{"formula": "Ca4ScNbSe8", "sg": "C2/m, No. 12", "xc": "PBE", "average distance from the Ca site to its first coordination shell [Å]": 3.234}